Simulation summary

hybrid DFT (HSE06) gives the (P(Si) + B(Si)) complex in sinoite (Si2N2O) (lowest-energy configuration for each charge state) (remark: not checked against measurements) a relaxation volume for q = +1, EF at the VBM of -17.0 Å^3 and a trace of the relaxation volume tensor for q = +1, EF at the CBM of -7.8 Å^3. DD-r²SCAN predicts that a C(i) center in monoclinic ZrO2 (μ_tot(q = +2) = 0 μB, μ_tot(q = +1) = 1 μB) (remark: one charge is never the lowest (negative U)) has a trap level Et − Ev (+1/+2) of 3.99 eV and a trap depth Ec − Et (+1/+2) of 2.02 eV. LAK on r²SCAN geometries gives an O atom (bonded to 3 In and 1 Zn; 3.45 Å from the defect) at an O vacancy (charge +2; the missing O was bonded to 3 In; nearest metals In at 2.4 Å, In at 2.5 Å, In at 3.0 Å, Zn at 3.1 Å and In at 3.2 Å) in amorphous indium gallium zinc oxide with an atomic ratio of In:Ga:Zn = 3:1:1 (remark: such values missed their lab check; a learned potential made the glass) a ¹⁷O quadrupolar coupling constant C_Q of -2.01 MHz. RPBE//r²SCAN+rVV10 predicts that the reaction O-H* + InMe2(dmp) → O-InMe(dmp)* + CH4 (first ligand exchange; dmp = 3-dimethylaminopropyl) on hydroxylated α-Al2O3(0001), with 15.3 bridging OH per nm² (1.37 nm² cell) (remark: r2SCAN+rVV10 missed its lab check on barriers) has an activation barrier (largest energy increase from a minimum to a saddle) of 1.46 eV, a transition state energy ETS referenced to the non-interacting reactants of 1.87 eV, an activation barrier for the reverse reaction, starting from the adsorbed products of 1.71 eV and an overall energy barrier including desorption (largest rise from any state to a subsequent one) of 1.87 eV. LAK on r²SCAN geometries predicts that a Zn atom (neighbours O at 1.93, 1.94 and 1.97 Å; H at 1.63 Å; nearest metal Zn at 3.06 Å; 1.63 Å from the defect) at interstitial H (charge -1; as H on metal; nearest metals Zn at 1.6 Å, In at 1.9 Å, Ga at 3.4 Å, Zn at 3.5 Å and Zn at 3.5 Å) in amorphous In-Ga-Zn oxide (In:Ga:Zn = 2:1:2) (remark: such values missed their lab check; a learned potential made the glass; usually not the lowest form at this charge) has an electric quadrupole interaction constant C_Q(⁶⁷Zn) of 5.3 MHz and an EFG asymmetry parameter η of 0.77. optB88-vdW//rev-vdW-DF2 predicts that the reaction Ni(acac)2* + H* → Ni(acac)* + Hacac* on Al/Ni-terminated NiAl(110) precovered with 11.0 H per nm² (1.64 nm² cell, Hacac: acetylacetone (enol), acac: acetylacetonate) (remark: the same calculation in rev-vdW-DF2 missed its lab check on clean surfaces' barriers; a lower path, on which other bonds change too, may exist; only an estimate, as no saddle converged; the clean surface's cell may differ in width; the clean surface's value is doubtful; it binds differently on the clean surface) has a change in apparent activation energy relative to the clean surface, both measured from the gas phase of 0.44 eV. LAK with a full core hole on r²SCAN geometries gives an O atom (neighbours Ga at 1.84 Å (which has 4 O), Ga at 2.05 Å (5 O), In at 2.21 Å (6 O), In at 2.43 Å (6 O); 2.68 Å from the defect) at an O vacancy (charge 0; the missing O was bonded to 1 In and 2 Ga; nearest metals Ga at 1.5 Å, In at 2.1 Å, Ga at 2.1 Å, In at 3.0 Å and In at 3.5 Å) in amorphous oxide of In and Ga in the atomic ratio 2:1 (remark: such values missed their lab check; a learned potential made the glass) a defect-induced shift of the same atom's O K-edge onset of -0.15 eV and a shift in the center of gravity of the O K-edge absorption relative to the same atom without the defect of 0.02 eV. DFT (r2SCAN) gives Cr at the Mo(110)/Si-terminated 3C-SiC(111) coincidence interface (preferred site, area per solute 0.84 nm², surface cell ratio 6:5, relative rotation 19.5°, residual SiC strain 2.3% / 0.2%) (remark: an idealized interface, with no sites tried inside the SiC) a minimum Cr-Mo distance from the solute of 2.46 Å, a minimum Cr-C distance from the solute of 2.46 Å, a minimum Cr-Si distance from the solute of 2.54 Å, a Bader charge on the Cr solute atom of 0.57 e, a Hirshfeld magnetic moment on the Cr solute atom of 2.93 μB and a Voronoi cell volume of the Cr solute of 16.8 Å^3.